Computed values

When Ru(Me-amd)2(CO)2 adsorbed on Al-terminated RuAl(100) precovered with 14.9 Al per nm² (1.61 nm² cell, Me-amd: N,N'-dimethylacetamidinate) is calculated with rev-vdW-DF2 (remark: the surface itself rearranges; the layer is metastable), the shortest interfacial Ru–Al bond, adsorbate Ru to surface Al is 2.86 Å, the shortest interfacial N–Al bond, adsorbate N to surface Al is 1.99 Å, the shortest interfacial C–Al bond, adsorbate C to surface Al is 2.00 Å, the shortest interfacial O–Al bond, adsorbate O to surface Al is 1.83 Å, the longest ruthenium-nitrogen bond length in the adsorbate is 2.21 Å and the longest carbon-nitrogen bond length in the adsorbate is 1.47 Å.
We ran r2SCAN with HSE06 band edges on a platinum dopant on a gallium site in GaAl3P4 [P-43m] (an ordered alloy) (remark: spin-orbit coupling matters here, and is left out; less sure for a partly filled d or f shell; a charge may not be stable) and found that its transition level ε(2+/+) measured from the VBM is 0.16 eV and its transition level ε(2+/+) measured down from the CBM is 2.15 eV.
We ran B3LYP-D4/C-PCM on the aqueous cleavage of the Si-O bond of Si(OH)F2-OH by F⁻ with NH4⁺ (3 further explicit waters, etchant at 1 mol/L, its parts already together, associative path) (remark: this method missed its lab check) and found that its increase in Gibbs energy at 25 °C across the pair of points setting the barrier in ωB97M-V is 51.6 kJ mol⁻¹.
We ran r2SCAN on r2SCAN+rVV10 geometries on an O atom (in CHO2; bonded to C; accepting 2 H bonds from O) of reacted HCOOH (split into CHO2 (on Zn) and H (on O)) on hydroxylated ZnO(10-10) surface of wurtzite with 3.0 terminal OH, 3.0 bridging OH and 3.0 H2O molecules per nm² (coverage 0.75 per nm²) (remark: other products may be lower) and found that its Bader charge on O in the ground state is -1.26 e, its O Bader charge (core-hole state, incl. hole charge) is -0.72 e and its Bader electron gain ΔN of the adsorbate in response to core ionization (overestimates the transferred charge) is 0.22.
When an ordered monolayer of the carboxylic acid C7HF5O2 (R-COOH → RCOO* + H*, R = pentafluorophenyl, H* on a surface anion) on bare rutile TiO2(110) is calculated with BEEF-vdW on rev-vdW-DF2 geometries (remark: this kind of calculation missed its lab check; sensitive to the slab's thickness), the grafting density giving the lowest per-molecule energy (of 2.09, 2.61 and 3.49) is 2.09 molecules/nm².
We ran r2SCAN+rVV10//rev-vdW-DF2 on the reaction Hf(CH3)2Cp2(g) + 1/3 Si3H8(g) → HfSi(s) + 2 CpH(g) + 1/2 C2H4(g) + 1/3 H2(g) + CH4(g) (remark: this method missed its lab check, putting depositions too far uphill) and found that its reaction energy (electronic) is 0.62 eV, its Gibbs free energy change at 200 °C for gaseous reactants and products each at 1 bar is -0.89 eV, its Gibbs free energy change at 300 °C for gaseous reactants and products each at 1 bar is -1.21 eV and its Gibbs free energy change at 400 °C for gaseous reactants and products each at 1 bar is -1.52 eV.
When the etch step CCl4(g) → CCl3 (on 2 Ga) + Cl (on 1 Ga), where the CCl3 is held only through its Cl, with no bond from its C to the surface (CCl4 breaking its C-Cl bond) on bare GaN(10-10) (0.99 nm² cell) is calculated with r2SCAN+rVV10 (remark: not checked against measurements), the reactant adsorption energy (negative if bound) is -0.84 eV.
We ran r2SCAN on an In atom (bonded to 5 O; 3.37 Å from the defect) at an O vacancy holding two H (charge 0; as two H on metals; the missing O was bonded to 4 Zn; nearest metals Zn at 1.7 Å, Zn at 2.0 Å, Zn at 2.5 Å, Zn at 3.1 Å and Zn at 3.4 Å) in non-crystalline In-Zn oxide of metal composition In:Zn = 1:3 (remark: such values missed their lab check, which had only other elements; a learned potential made the glass; includes a lasting rearrangement of the glass) and found that its C_Q(¹¹⁵In) is -239 MHz and its quadrupole asymmetry parameter η is 0.26.
We ran PBE0-D3(BJ) on r2SCAN+rVV10 geometries on the reaction Zn-O + H2S → Zn-SH + H-O of one molecule with one Zn-O bond in InGaZnO4 with an amorphous structure (at one 1.92 Å bond picked as typical, with the attacked Zn bonded to 4 O, and the leaving O to 1 Ga, 1 Zn and 1 In at angles of 110° and 113° to the bond) (remark: the same calculation in r2SCAN+rVV10 missed its lab check on reaction energies; a learned potential made the glass; other bonds change too; the search is unsure in glasses with a metal) and found that its overall reaction energy from the free gas molecule and guest-free glass to the product (negative if downhill) is 0.81 eV.
When a surface In atom (bonded to 5 O, and to Cl of the adsorbate; 0.8 Å below the adsorbate-free surface's top heavy atom; one of 2 alike) beside reacted SiCl4 (split into Cl3Si (on O) and Cl (on In)) on (111)-oriented bixbyite In2O3 with a bare surface (coverage 0.56 per nm²) is calculated with PBEsol ΔSCF on r2SCAN+rVV10 geometries (remark: its lab check passed, but had no case like this; its calibration, in a metal, may not carry over; other products may be lower), the binding energy Eb of the indium 3d5/2 level with respect to the vacuum level of the surface without adsorbates (calibrated to one measured line) is 449.28 eV.
When SiH2Cl2* → SiH2Cl* + Cl* on Si-terminated CoSi2(111) with 3.4 EtCp nm⁻² preadsorbed (1.49 nm² cell) is calculated with rev-vdW-DF2 (remark: this method missed its lab check on clean surfaces' barriers; the layer has a lower arrangement that the search missed; only an estimate, as no saddle converged), the ETS − EIS, with the adsorbed reactant as initial state is 2.14 eV and the transition-state energy relative to the gas-phase reactant is 1.74 eV.
We ran r2SCAN on a zinc dopant on an aluminum site adjacent to a lithium dopant on an aluminum site in AlN (aluminum nitride) (in its lowest form at each charge) (remark: the pair may not be bound; not checked against measurements) and found that its transition level ε(−/2−) measured from the VBM is 1.21 eV, its d(ET − EV)/dp, -1/-2 level is 1 meV/GPa and its linear pressure coefficient of E_CBM − ε(-1/-2) is 41 meV/GPa.
We ran LAK ΔSCF on r2SCAN geometries on an O atom (bonded to 3 Hf at 2.02 to 2.12 Å; 2.2 Å from the defect's centre; 3.8 Å into the monoclinic HfO2(010) from the electrode's outer plane) at an O vacancy (1.9 Å into the monoclinic HfO2(010) from the electrode's outer plane) in a stack of (010)-oriented monoclinic HfO2 between (110)-oriented tungsten electrodes with an additional 5.6 oxygen atoms per square nanometre (remark: atoms' shifts narrowly missed their lab check; one small model of the interface) and found that its O 1s core-level shift relative to the same atom in the defect-free structure is 0.26 eV.
We ran r2SCAN+rVV10 on a substrate-free Hf0.5Zr0.5O2 film with a thickness of 6 cation layers, cut parallel to the (010) plane of the polar Pca21 crystal (polar axis c, Hf and Zr in alternate planes, 2×1 cell, bare, doped with 2 Y for Hf and 1 O vacancy per 53 Å² cell, dopants in the middle layers) (remark: not checked against measurements) and found that its mean CN_eff(Y) is 7.05, its average Y bond length is 2.300 Å, its mean QTAIM charge of Y is 2.25 e, its Y–Y nearest-neighbour separation is 4.85 Å, its smallest separation between yttrium and a vacant oxygen site is 1.78 Å and its change in bond vectors far from the dopant atoms (mean) is 0.13 Å.
When a vanadium dopant on an aluminum site in Mo3Al [Pm-3n] is calculated with r2SCAN, the q_Bader(V) is 0.73 e, the atomic magnetic moment of vanadium is 0 Bohr magnetons, the V_rel is 0.7 Å³ and the closest V-Mo contact is 2.75 Å.
When the reaction (CH3)2NNH2* → N(CH3)2* + NH2* on Rh(111) precovered with 1.9 (MeCp) per nm² (1.57 nm² cell) is calculated with harmonic transition-state theory on optB88-vdW//rev-vdW-DF2 (remark: the same calculation in rev-vdW-DF2 missed its lab check on clean surfaces' barriers; any barrier to entering the layer is left out; may be too fast, as any rise to the separated fragments isn't counted), the log10 of the unblocked reaction probability per gas-surface encounter at 300 °C (no blocking by the layer) is 0.0.